DD-PBE0 on HSE06 geometries gives Ge_Si–N_O in α-quartz SiO2 (P3_221, No. 154) (charge 0, spin 1/2, about C1 symmetry, nucleus: N with 1 Si at 1.71 Å and 1 Ge at 1.80 Å, part of the defect and with the most spin) an isotropic hyperfine parameter A_iso of ¹⁴N of 28.9 MHz, a ¹⁴N anisotropic hyperfine constant b (A∥ = a + 2b) of 41.2 MHz, a ¹⁴N nuclear quadrupole coupling constant of 5.27 MHz and a net spin within the atom's Voronoi cell of 0.921 electrons.
r2SCAN on HSE06 geometries predicts that N_O–Sn_Ga in monoclinic InGaZnO4 (P2/m, No. 10) (Ga and Zn ordered in rows, charge +1, spin 1/2, on the O site with 2 Ga and 2 Zn at a mean 2.03 Å, about C1 symmetry, nucleus: N with 1 Ga at 1.92 Å, 1 Zn at 1.98 Å and 1 Sn at 2.03 Å, part of the defect and with the most spin) (remark: in a test radical the isotropic part was over 25% off the all-electron value) has an isotropic hyperfine parameter A_iso of ¹⁴N of 55.7 MHz and a ¹⁴N anisotropic hyperfine constant b (A∥ = a + 2b) of 37.6 MHz.
DD-PBE0 on HSE06 geometries predicts that the C_Al defect in wurtzite AlN (charge -2, spin 1/2, about Cs symmetry, nucleus: N with 4 Al at 1.83 to 1.89 Å, 2.75 Å from the atom with the most spin) (remark: this charge is never the stable one) has an isotropic hyperfine parameter A_iso of ¹⁴N of 7.42 MHz, a ¹⁴N anisotropic hyperfine constant b (A∥ = a + 2b) of 1.16 MHz, a ¹⁴N nuclear quadrupole coupling constant of -0.52 MHz and a net spin within the atom's Voronoi cell of 0.022 electrons.
DD-PBE0 on HSE06 geometries predicts that C_Si–C_Si in beta-Si3N4 (charge -1, spin 1/2, about C1 symmetry, nucleus: N with 1 C at 1.45 Å and 2 Si at 1.75 to 1.77 Å, 1.45 Å from the atom with the most spin) (remark: this charge is never the stable one) has an isotropic hyperfine parameter A_iso of ¹⁴N of 3.30 MHz, a ¹⁴N anisotropic hyperfine constant b (A∥ = a + 2b) of 4.18 MHz, a ¹⁴N nuclear quadrupole coupling constant of -3.37 MHz and a net spin within the atom's Voronoi cell of 0.077 electrons.
DD-PBE0 on HSE06 geometries gives Al_Ga–N_i in wurtzite GaN (charge 0, spin 1/2, about C1 symmetry, nucleus: N with 1 N at 1.36 Å, 2 Ga at 1.89 to 1.95 Å and 1 Al at 2.15 Å, part of the defect, 1.36 Å from the atom with the most spin) an isotropic hyperfine parameter A_iso of ¹⁴N of 5.68 MHz, a ¹⁴N anisotropic hyperfine constant b (A∥ = a + 2b) of 14.7 MHz, a ¹⁴N nuclear quadrupole coupling constant of -4.35 MHz and a net spin within the atom's Voronoi cell of 0.260 electrons.
r2SCAN on HSE06 geometries predicts that the Sb_Si defect in orthorhombic Si2N2O (Cmc2_1, No. 36) (charge 0, spin 1/2, about C1 symmetry, nucleus: N with 2 Si at 1.71 to 1.72 Å and 1 Sb at 1.99 Å, 1.99 Å from the atom with the most spin) (remark: in a test radical the isotropic part was over 25% off the all-electron value) has an isotropic hyperfine parameter A_iso of ¹⁴N of 20.7 MHz and a ¹⁴N anisotropic hyperfine constant b (A∥ = a + 2b) of 3.23 MHz.
PBEsol on HSE06 geometries predicts that N on O's site in MgO (Fm-3m) (charge 0, spin 1/2, about D3d symmetry, nucleus: N with 6 Mg at 2.13 to 2.14 Å, part of the defect and with the most spin) has an isotropic hyperfine parameter A_iso of ¹⁴N of 11.5 MHz, a ¹⁴N anisotropic hyperfine constant b (A∥ = a + 2b) of 31.4 MHz, a ¹⁴N nuclear quadrupole coupling constant of 6.06 MHz and a net spin within the atom's Voronoi cell of 0.695 electrons.
HSE predicts that the N_i defect in monoclinic HfO2 (charge +2, spin 1/2, about C1 symmetry, nucleus: N with 2 O at 1.35 to 1.36 Å and 4 Hf at 2.40 to 2.93 Å, part of the defect and with the most spin) has an isotropic hyperfine parameter A_iso of ¹⁴N of 45.1 MHz, a ¹⁴N anisotropic hyperfine constant b (A∥ = a + 2b) of 42.8 MHz, a ¹⁴N nuclear quadrupole coupling constant of 5.16 MHz, a ηQ of 0.39, a net spin within the atom's Voronoi cell of 0.678 electrons and a s-projected spin magnetization within the atom's PAW sphere of 0.024 electrons.